r2SCAN meta-GGA predicts that AgGa4La2Zn3 (space group P-4m2) has a shear modulus of 44.4 GPa, a Young's modulus of 112 GPa, a Poisson ratio of 0.27, a density of 7.18 g/cm³, a hydrostatic bulk modulus of 80.2 GPa and a universal anisotropy index of 0.25.
r2SCAN meta-GGA predicts that La2Pd2Pt (space group Immm) has a permittivity at 633 nm (ε1) of 1.9 and a permittivity at 633 nm (ε2) of 14.
r2SCAN meta-GGA predicts that BiCa3Cl3O3 (space group Pnma) has an electrons per atom (filled shells, Bi 6s) of 1.6, a band centre from the valence band top (filled shells, Bi 6s) of -7.62 eV, an electrons per atom (filled shells, Bi 6p) of 1.6, a band centre from the valence band top (filled shells, Bi 6p) of -2.46 eV, an electrons per atom (filled shells, O 2p) of 5.2 and a band centre from the valence band top (filled shells, O 2p) of -1.24 eV.
r2SCAN shifted to the HSE06 gap predicts that Gd2Pd2O7 (space group Fd-3m) has a direct absorption at 589 nm of 0.00 per μm and an efficiency of an ideal solar cell 0.5 μm thick by direct absorption of 3.9 %.
r2SCAN+rVV10 gives AgBaS3Y (space group C2/m) a nearest neighbours (Ag–S) of 2.56 Å, a nearest neighbours (Y–S) of 2.75 Å and a nearest neighbours (Ba–S) of 3.06 Å.
r2SCAN+U predicts that LiMnO5Pa (space group C2/c) has a quadrupole coupling size (Mn) of 15.3 MHz and a highest NQR line (Mn) of 4.50 MHz.
r2SCAN+rVV10 gives ZnSiF6·6H2O (space group R-3) a distance to the next valence band of 0.00 eV.
r2SCAN+rVV10 predicts that C17H12N6O3S2 (space group C2/c) has a mean Bader charge (C) of 0.43 e, a mean Bader charge (H) of 0.10 e, a mean Bader charge (O) of -1.16 e, a mean Bader charge (N) of -0.93 e and a mean Bader charge (S) of 0.29 e.
r2SCAN meta-GGA gives CrPd12Sc3 (space group P4/mmm) a shear modulus of 58.4 GPa, a Young's modulus of 156 GPa, a Poisson ratio of 0.34, a density of 9.82 g/cm³, a hydrostatic bulk modulus of 160 GPa and a universal anisotropy index of 1.5.
r2SCAN meta-GGA gives RhPd4Cu5 (space group P4/mmm) an absorption of a small sphere in water (400 to 700 nm) of 17 μm²/μm³ and an absorption of a small sphere in water (700 to 1350 nm) of 5.0 μm²/μm³.
r2SCAN shifted to the HSE06 gap gives CuLaO2 (space group P6_3/mmc) an onset of direct absorption at 1 per μm of 3.98 eV, a calculated onset above band gap of 0.17 eV, an onset of direct absorption at 10 per μm of 4.17 eV, a direct absorption at 589 nm of 0.00 per μm and an efficiency of an ideal solar cell 0.5 μm thick by direct absorption of 0.0 %.
HSE06 hybrid DFT gives Hg2Li3O6Pt (space group C2/m) a sizes of the largest moments within atomic spheres (Pt) of 0.30 μB and a sizes of the largest moments within atomic spheres (O) of 0.10 μB.